DFT-HSE06 gives interstitial B in wurtzite ZnO (P63mc) (in the lowest form on its migration path) (remark: not checked against measurements) an algebraically smallest eigenvalue of P$_{ij}$, the elastic dipole tensor, in the +3 charge state with E$_F$ at the valence-band edge (positive if the crystal expands) of 24.5 eV, an intermediate principal component of the defect elastic dipole in charge state +3, Fermi energy at the valence-band maximum, positive for a defect that expands the host of 25.9 eV and a P$_1$ in the +3 charge state for E$_F$ = E$_v$ (elastic dipole principal values ordered P$_1$ ≥ P$_2$ ≥ P$_3$, positive for dilatation of the crystal) of 25.9 eV.